LAK on r2SCAN geometries predicts that GaAs (F-43m) with Sn on 6.25% of the As sites (1.4×10²¹ cm⁻³) (periodic array of neutral dopants, at the undoped r2SCAN lattice, no spin-orbit coupling) (remark: not checked against measurements) has a shift on doping of the lowest level into which the conduction band edge splits of 0.153 eV, a spectral weight of the lowest level into which the conduction band edge splits of 86 %, a shift on doping of the second-lowest level into which the conduction band edge splits of 0.798 eV and a spectral weight of the second-lowest level into which the conduction band edge splits of 8 %.
r2SCAN gives C on the Se site (C<sub>Se</sub>) in zinc-blende ZnSe (No. 216) (defect charge of -2) a displacement of C from the lattice site of 0.00 Å.
r2SCAN on HSE06 geometries predicts that Li on the Mg site paired with N on the O site (Li<sub>Mg</sub>–N<sub>O</sub>) in magnesium monoxide (MgO) (No. 225) (charge +1, spin 1/2, about C1 symmetry, nucleus: O with 5 Mg at 2.02 to 2.07 Å and 1 Li at 2.22 Å, 2.74 Å from the atom with the most spin) (remark: this charge is never the stable one) has a quadrupole coupling eQVzz/h of ¹⁷O of 1.06 MHz and a net spin on the atom (in its Voronoi cell) of 0.021 electrons.
ωB97M-V/SMD//B3LYP-D4 with 12 explicit outer waters gives [Co(C<sub>5</sub>HF<sub>6</sub>O<sub>2</sub>)(H<sub>2</sub>O)<sub>4</sub>]+ (solvent: water) (octahedral, quartet, ligand bound by 2 carbonyl O; ligand, in any protonation state: hexafluoroacetylacetonate) a total intrinsic atomic orbital charge on the outer waters of 0.29 e.
PBEsol at r2SCAN's lattice gives Ge on the Zr site paired with Si on the Zr site (Ge<sub>Zr</sub>–Si<sub>Zr</sub>) in monoclinic zirconium(IV) oxide (No. 14) (charge +1, C1 symmetry, local vibrational mode: the 2nd highest of 3, mainly a stretch of O-Si) (remark: its lab check passed, but had no case like this) a harmonic wavenumber of 851 cm-1.
r2SCAN+rVV10 gives the band of the antisymmetric N-H stretch of weakly hydrogen-bonded NH2 bonded to Si (the lower in wavenumber of 2 such; 2 modes per cell) at the reacting site after the step N-H* + HfI4 → N-HfI3* + HI on β-Si<sub>3</sub>N<sub>4</sub>(0001) surface terminated with 6.0 NH<sub>2</sub> and 6.0 NH per nm² (1.5 nm² per periodic cell) (remark: such values missed their lab check in r2SCAN+rVV10; the product may have lower forms) a harmonic wavenumber of the band's lowest mode of 3558 cm-1 and a harmonic wavenumber of the band's highest mode of 3580 cm-1.
HSE06 gives In on the Ga site paired with Mn on the Ga site (In<sub>Ga</sub>–Mn<sub>Ga</sub>) in α-gallium mononitride (charge +2, spin 1, about C1 symmetry, nucleus: Ga with 4 N at 1.92 to 2.05 Å, 3.21 Å from the atom with the most spin) (remark: the isotropic part lacks core polarization) a principal ⁶⁹Ga hyperfine value (smallest in size) of 23.4 MHz, a principal ⁶⁹Ga hyperfine value (middle in size) of 23.5 MHz and a principal ⁶⁹Ga hyperfine value (largest in size) of 29.1 MHz.
r2SCAN+rVV10 gives missing O atom near the interface of a SiO<sub>2</sub> film on Ge(001) (0.5 Å into the amorphous SiO2 from interface 1, total charge 0, reaction: Si-Ge + H2O → Si-OH + H-Ge) (remark: one path at one site in one model; may include a change elsewhere in the stack; not checked against measurements) a reaction energy (final less initial state) of -0.27 eV.
RPBE + defect scattering theory predicts that an O interstitial paired with an Al vacancy defect (O<sub>i</sub>–Vac<sub>Al</sub>) in Al<sub>5</sub>W (No. 182) (vacant Al 6g position) (remark: not checked against measurements; only the initial slope, as a whole at.% may add far less) has a residual resistivity in the dilute limit (averaged over directions) of 20.2 μΩ cm per at.%.
rev-vdW-DF2 predicts that CCHCHCHC(a) → CHCHCHC(a) + C(a) on the platinum (111) surface (remark: not checked against measurements) has a reaction energy (each species adsorbed separately) of 0.67 eV.
r2SCAN+rVV10 predicts that the etch step (*Si)3SiBr + MeOH(g) → (*Si)3Si(OCH3) + HBr(g) (MeOH replacing Br) on Br/Si(111) at a coverage of one Br on every top-layer Si atom (A<sub>cell</sub> = 1.15 nm²) (remark: its k-points omit Γ, so the gap may be too wide) has a lowest unoccupied level of the slab (after the step, with any gaseous product gone, relative to vacuum) of -4.19 eV.
PBEsol gives perovskite SrHfO3 with 1 In for Hf and 1 interstitial H in 8 formula units (lowest arrangement found, stress-free, space group P1, pseudocubic axes a ≤ b ≤ c, single domain at 0 K and fixed strain) (remark: the same calculation in r2SCAN+rVV10 missed its lab check) a mean static permittivity of 27.5, a static permittivity along a of 24.6, a static permittivity along b of 25.9 and a static permittivity along c of 31.9.